DFT results

Q: What does DFT-HSE06 give for a tantalum-on-vanadium substitution in V₂Ti₂GeSi [P4mm, No. 99] (1/8 substitution)?
A: The mean density of states in a window of roughly ±0.4 eV centred on E_F is 0.412 states/eV per atom.

Task: estimate the DFT-r2SCAN result for the (110) surface plane of Nb-W-Mo compound Nb₂W₆Mo₃ [C2/m, No. 12] (slab thickness = 8.8 Å).
Answer: average nearest-neighbor distance ⟨d_NN⟩ 2.660 Å, film thickness t from the outermost nuclear positions 8.256 Å and separation of the closest pair of atoms 2.614 Å

Q: What does DFT-r2SCAN give for the (001) surface plane of Hf-Nb-Mo compound HfNb₂Mo₈ [C2/m, No. 12] (slab thickness = 20.6 Å)?
A: The surface energy per unit area is 3.20 J/m^2.

Task: estimate the DFT-HSE06 result for a scandium-on-hafnium substitution in Hf-V-Co compound HfVCo₄ [F4̄3m, No. 216] (1/4 substitution) (remark: doubtful: the cells may be in different spin or electronic states, so their differences needn't come from the stated change).
Answer: mean density of states in a window of roughly ±0.4 eV centred on E_F 0.430 states/eV per atom, near-E_F spin polarization -3.16 %, total magnetic moment per cell 24.13 μB and maximum local spin moment 1.724 μB

Q: What does WC give for the (112̄0) surface plane of Ba-Hf-Au-Ga compound BaHfAu₂Ga₂ [P6̄m2, No. 187] (slab thickness = 4.4 Å)?
A: The mean density of states in a window of roughly ±0.2 eV centred on E_F is 0.786 states/eV per atom.

Q: What does DFT-r2SCAN give for the (112̄0) surface plane of Mn-Fe-Co compound Mn₂Fe₄Co [R3m, No. 160] (slab thickness = 6.1 Å)?
A: The mean density of states in a window of roughly ±0.2 eV centred on E_F is 0.637 states/eV per atom, the near-E_F spin polarization is -54.75 % and the maximum local spin moment is 4.170 μB.

Task: estimate the DFT-PBEsol result for a slab model of the (0001) surface of Ba-Pb compound BaPb₃ (~14 Å thick).
Answer: mean density of states in a window of roughly ±0.2 eV centred on E_F 0.454 states/eV per atom

Q: What does DFT-PBEsol give for an arsenic-on-oxygen substitution (site 1 of 4) in barium zinc oxide Ba₂ZnO₃ [C2/c, No. 15] (1/12 substitution)?
A: The calculated widest band gap in the vicinity of the Fermi level is 1.013 eV and the calculated energy gap between occupied and unoccupied states is 0.000 eV.